First-principles data

When a Ga atom (bonded to 4 O; to 5 O without the defect; 2.81 Å from the defect) at interstitial H (charge -1; as H on metal; nearest metals Ga at 1.5 Å, Zn at 2.7 Å, Ga at 2.8 Å, Ga at 3.0 Å and In at 3.0 Å) in low-density non-crystalline InGaZnO₄ (mass density 5.24 g/cm³) is calculated with r2SCAN (remark: such values missed their lab check; a learned potential made the glass; usually not the lowest form at this charge), the quadrupole coupling C_Q of ⁷¹Ga is 22.8 MHz and the field-gradient asymmetry η is 0.55.
When the reaction CCHCHO* + O* → CCHCO* + OH* on the Ru(0001) surface is calculated with RPBE//rev-vdW-DF2 (remark: not checked against measurements), the reaction energy (each species adsorbed separately) is 0.64 eV.
When gaseous SiH3(hfac) (name: (hexafluoroacetylacetonato)silane) is calculated with ωB97M-V without VV10//ωB97X-D3(BJ) (remark: not checked against measurements), the mean static electronic polarizability is 14.9 Å³.
We ran ωB97M-V/SMD//B3LYP-D4 with no outer waters on [SiF₄(H₂O)₂] in aqueous solution (octahedral, singlet) and found that its HOMO energy is -12.655 eV, its LUMO energy (may be a diffuse state) is 0.641 eV, its continuum solvation energy is -133.5 kJ/mol and its dipole moment is 11.39 D.
We ran PBEsol on off-center substitutional N at the Pt site in PtSi (space group Pnma) (remark: not checked against measurements; the crystal distorts easily, so it may depend on the cell) and found that its formation energy relative to that of N's most stable site (extreme Pt-rich limit, where a native defect costs no energy) is 0.00 eV, its formation energy relative to that of N's most stable site (extreme Si-rich limit, where a native defect costs no energy) is 0.00 eV and its formation energy relative to that of N's most stable site (chemical potentials midway between their two extremes) is 0.00 eV.
We ran a collision-limit estimate on ωB97M(2)//PBE0-D3(BJ) on the gas-phase reaction ScCl3(OH2) → ScCl3 + H2O (remark: not checked against measurements) and found that its log10 of an upper bound on the high-pressure rate constant in s⁻¹ (200 °C) is 2.9, its log10 of an upper bound on the high-pressure rate constant in s⁻¹ (300 °C) is 5.2 and its log10 of an upper bound on the high-pressure rate constant in s⁻¹ (400 °C) is 6.8.
We ran HISS on interstitial molecular O₂ in amorphous gallium zinc oxide (Ga:Zn = 1:2) (at a site beside a void where it rests at charge 0 as a triplet O2 molecule, with O bonded to no metal, and O bonded to no metal) (remark: a learned potential made the glass; not checked against measurements, and a related check on crystals missed; one site in one model) and found that its transition level below conduction band (0/-2) is 1.09 eV, its transition level below conduction band (0/-1) is 1.04 eV and its transition level below conduction band (-1/-2) is 1.15 eV.
We ran HSE06 + Boltzmann transport with a constant mean free path on NaSi₆ (space group Cmcm) (r2SCAN structure, axes a < b < c) (remark: the same calculation in r2SCAN missed its lab check; so anisotropic that a polycrystal's value can lie far from the mean) and found that its ordinary weak-field Hall coefficient at 295 K (negative if electron-like) (field along a) is -14.0 ×10⁻¹⁰ m³/C, its ordinary weak-field Hall coefficient at 295 K (negative if electron-like) (field along b) is -5.28 ×10⁻¹⁰ m³/C, its ordinary weak-field Hall coefficient at 295 K (negative if electron-like) (field along c) is 0.149 ×10⁻¹⁰ m³/C and its ordinary weak-field Hall coefficient at 295 K (negative if electron-like) (averaged over directions) is -6.39 ×10⁻¹⁰ m³/C.
We ran PW6B95-D3(BJ)//ωB97X-D3(BJ) on the product complex of the gas-phase ligand exchange Cu(iPr-amd) + AlH3 → CuH + AlH2(iPr-amd) (singlet; iPr-amd: N,N'-diisopropylacetamidinate) (remark: not checked against measurements) and found that its enthalpy at 298 K relative to the separated reactants is -276.1 kJ/mol.
When the gas-phase reaction CoCp(CO)2 → CoCp(CO) + CO is calculated with a collision-limit estimate on ωB97M(2)//PBE0-D3(BJ) with Lindemann falloff (remark: not checked against measurements; far from the other functionals; the products need a change of spin), the log10 of an upper bound on the rate constant in s⁻¹ (300 °C, in 100 Pa of N2) is -8.8.
We ran transition-state theory on optB88-vdW//r2SCAN+rVV10 on the reaction MoO2Cl2 → MoO2Cl* + Cl* at a full inhibitor layer of ethanol (bound by EtOH → C2H5O* + ½ H2; 4.2 per nm²), less one molecule per cell, on bare (111) face of platinum (1.67 nm² cell, gas at 10 Pa) (remark: not checked against measurements; a lower path may exist; from a constrained structure, not a true saddle; the product can fall back, so it assumes a further step that takes 1 s; the top may be a constrained point on the way into the layer; with estimated vibrations) and found that its log10 of the net rate per site in s⁻¹, ignoring competing reactions (250 °C) is -4.9, its log10 of the net rate per site in s⁻¹, ignoring competing reactions (400 °C) is -6.7 and its log10 of the net rate per site in s⁻¹, ignoring competing reactions (550 °C) is -7.8.
We ran ωB97M-V//ωB97X-D3(BJ) on gaseous CHI (name: iodomethylene) (remark: a ground state's spin is unsure) and found that its change in the cation's energy on relaxing from the neutral's geometry is -0.54 eV and its change in the anion's energy on relaxing from the neutral's geometry is -0.23 eV.
We ran rev-vdW-DF2 on an ordered monolayer of the silanetriol C12H28O3Si (O-H* + R-Si(OH)3 → O-Si(OH)2R* + H2O, R = dodecyl) on hydroxylated α-quartz SiO₂(0001) (9.7 geminal silanols/nm²) (remark: this kind of calculation missed its lab check; the silanes aren't cross-linked; at one density or more, includes a rearrangement of the surface) and found that its packing density with the lowest energy per molecule (out of 3.25 and 4.87) is 4.87 molecules/nm².
When the dissociation step Al(N(CH₃)₂)Cl_ads → Al(N(CH₃)₂)_ads + Cl_ads at the Al/Rh-terminated (110) face of RhAl is calculated with rev-vdW-DF2 (remark: this method missed its lab check), the activation barrier from the adsorbed reactant is 0.66 eV.
We ran HISS on an O vacancy in amorphous Ga-Zn oxide (Ga:Zn = 1:5) (150-atom sample no. 2) (remark: a learned potential made the glass; not checked against measurements) and found that its long-range migration barrier from the deepest site (charge +2) is 1.75 eV.
When the gas-phase reaction Ti(NMe2)3(NiPr2) → Ti(NHiPr)(NMe2)3 + propene is calculated with ωB97M(2)//PBE0-D3(BJ) (remark: not checked against measurements), the activation enthalpy at 298 K (one step) is 282.2 kJ/mol.
We ran r2SCAN on Ni in solid solution in WSi₂ (space group I4/mmm) (rich limits set by the pure elements or spontaneous vacancies, ignoring other compounds) (remark: this method missed its lab check; may not be converged with the cell's size; this route is in doubt) and found that its equilibrium activation energy of diffusion by W vacancies, from its most stable site (W-rich) is 11.05 eV, its equilibrium activation energy of diffusion by Si vacancies, from its most stable site (W-rich) is 2.47 eV, its equilibrium activation energy of diffusion by W vacancies, from its most stable site (Si-rich) is 8.89 eV and its equilibrium activation energy of diffusion by Si vacancies, from its most stable site (Si-rich) is 3.12 eV.
When the aqueous reaction H2O2 + Si(GeH3)2(OSiH3)2 → H2O + Si(GeH3)(OGeH3)(OSiH3)2 (undissociated molecules at 1 mol/L in pure water, no explicit solvent) is calculated with LC-ωPBE-D3(BJ)/SMD//B3LYP-D4 (remark: checked against only a few measurements), the Gibbs energy of reaction at 25 °C is -466.8 kJ/mol.
We ran RPBE//r2SCAN+rVV10 on the removal of one surface atom as SiF4(g) on initially bare Si0.5Ge0.5(100), with buckled dimers (p(2×2)), after adsorbing 4.9 F per nm² (1.23 nm² cell) (remark: not checked against measurements; a rebuilt layer, which a real surface needn't reach; an upper bound; one random arrangement of the alloy) and found that its removal energy (at the easiest site found, with any ligands taken from the surface) is 1.32 eV.
We ran ωB97M-V//ωB97X-D3(BJ) on the gas-phase dissociative ionization e⁻ + InMe3(NMe3) → InMe3⁺ + NMe3 + 2 e⁻ (remark: not checked against measurements) and found that its thermochemical threshold energy at 0 K is 8.91 eV.
We ran CCSD(T)//ωB97X-D3(BJ) on the gas-phase dissociative electron attachment e⁻ + BCl3(SMe2) → BCl2(SMe2)⁻ (as loosely held pieces) + Cl (remark: not checked against measurements) and found that its thermochemical threshold energy at 0 K is 3.64 eV.
We ran transition-state theory on rev-vdW-DF2//r2SCAN+rVV10 on the reaction SiHCl3(g) + H* → SiHCl2* + HCl(g) (exchange with a surface group; the two bonds swap partners) at a surface Si atom on (2×1) phase of H-covered Si(001) (2.36 nm² cell) (remark: not checked against measurements) and found that its log10 of the rate of crossing the barrier in s⁻¹ (from the gas at 1 Torr, per free site, 400 °C) is -9.5, its log10 of the rate of crossing the barrier in s⁻¹ (from the gas at 1 Torr, per free site, 600 °C) is -6.8, its log10 of the rate of crossing the barrier in s⁻¹ (from the gas at 1 Torr, per free site, 800 °C) is -5.0, its log10 of the rate of crossing the barrier in s⁻¹ (from the gas at 1 Torr, per free site, 1000 °C) is -3.8, its log10 of the rate constant of crossing the barrier in s⁻¹ (from the adsorbed state, 400 °C) is -0.4 and its log10 of the rate constant of crossing the barrier in s⁻¹ (from the adsorbed state, 600 °C) is 2.7.
We ran RPBE on InP (space group F-43m) (under a constant hydrostatic tension of 2 GPa, in shear on (111) along [11-2], other stresses relaxed, stress and strain counted from the hydrostatic state) and found that its true shear stress (at 42% shear strain) is 4.76 GPa, its true shear stress (at 45.5% shear strain) is 4.71 GPa and its true shear stress (at 49% shear strain) is 4.60 GPa.
When the aqueous cleavage of the Si-Ge bond of Si(OSiH3)3-GeH3 (a cluster model of SiGe under its native oxide) by F⁻ (3 further explicit waters, etchant at 1 mol/L, associative path) is calculated with LC-ωPBE-D3(BJ)/SMD//B3LYP-D4 (remark: this method missed its lab check), the Gibbs energy of the fourth transition state relative to the separated reactants (H transfer, 25 °C) is 59.0 kJ/mol and the Gibbs energy of the product complex relative to the separated reactants (25 °C) is -58.1 kJ/mol.
When an O atom (bonded to 4 Zn; 2.89 Å from the defect) at an O vacancy (charge +2; the missing O was bonded to 2 In and 2 Zn; nearest metals In at 1.8 Å, Zn at 2.2 Å, Zn at 2.5 Å, In at 2.9 Å and Zn at 3.2 Å) in amorphous oxide of In and Zn in the atomic ratio 1:5 is calculated with LAK on r2SCAN geometries (remark: such values missed their lab check; a learned potential made the glass), the quadrupole coupling C_Q of ¹⁷O is -2.00 MHz.
We ran HSE06 on r2SCAN geometries on a Zn atom (bonded to 5 O; 3.83 Å from the defect) at an O vacancy holding one H (charge +1; as H on metal; the missing O was bonded to 3 In and 1 Ga; nearest metals Ga at 1.8 Å, In at 2.2 Å, In at 2.3 Å, In at 2.3 Å and In at 3.4 Å) in amorphous In-Ga-Zn oxide (In:Ga:Zn = 5:1:3) (remark: such values missed their lab check; a learned potential made the glass) and found that its quadrupole coupling C_Q of ⁶⁷Zn is -8.3 MHz.
When the reaction [CH3S]* + Ru(tmm)(CO)3 → [CH3S]Ru(tmm)(CO)2* + CO (Ru(tmm)(CO)3 = tricarbonyl(trimethylenemethane)ruthenium) at a full inhibitor layer of methanethiol (bound by MeSH → CH3S* + ½ H2; 6.2 per nm²), less one molecule per cell, on clean (100)-oriented TiN surface (1.78 nm² cell) is calculated with optB88-vdW//r2SCAN+rVV10 (remark: not checked against measurements; an unconfirmed saddle), the transition-state energy (relative to the separated reactants) is 1.31 eV and the activation barrier (from the adsorbed state) is 1.73 eV.
When gaseous Ru(acac)(CO)⁻ (triplet, anion of: (acetylacetonato)(carbonyl)ruthenium) is calculated with B2GP-PLYP-D3(BJ)//ωB97X-D3(BJ) (remark: the singlet is spin-contaminated, so the true gap may differ much; a ground state's spin is unsure), the electronic energy of the singlet relative to the triplet is 0.17 eV.
When the gas-phase dissociation SiH2(NHtBu)2 → SiH(NHtBu)2 + H is calculated with ωB97M-V//ωB97X-D3(BJ) (remark: not checked against measurements), the bond dissociation energy at 0 K is 4.02 eV.
When polar orthorhombic ZrO₂ (space group 29) with cation-site Sc at 18.8% and compensating O vacancies on 4.69% of the O sublattice (stress-free, one quasi-random Zr26Sc6O61 cell, uniform polarization reversal with oxygen crossing the cation planes, through Pbcm) is calculated with r2SCAN (remark: not checked against measurements; a more distorted form of the stress-free polar phase is lower), the switching barrier is 143.7 meV per formula unit, the energy of the reversed state relative to the start, with the dopants left in place is 7.6 meV per formula unit and the spontaneous polarization (half the charge switched along c) is 68.5 μC/cm².
We ran r2SCAN+rVV10 on an I atom (bonded to 3 Ir of the surface; one of 2 alike) of reacted SiH2I2 (split into SiH (on Ir), H (on Ir) and 2 × I (on Ir)) on adsorbate-free Ir (111) facet (coverage 0.98 per nm²) (remark: other products may be lower) and found that its shortest bond length I-Ir (to the surface) is 2.69 Å, its longest bond length I-Ir (to the surface) is 2.76 Å and its height above the adsorbate-free surface's top heavy atom is 2.2 Å.
We ran PBEsol + Landauer transport on the fluorite-type CoSi₂(111)/F (11.4 nm⁻²)/CoSi₂(111) junction with both leads Si-terminated (listed from the bottom up, close-packed rows parallel, the two leads aligned) (remark: the same calculation in r2SCAN missed its lab check on sharp joins of pure metals; an idealized interface; tunneling, so only an order of magnitude; a lower structure may exist) and found that its specific resistance is 167 fΩ m², its mean electron reflection probability is 99.3 % and its Landauer conductance per area is 0.005941 ×10¹⁵ S/m².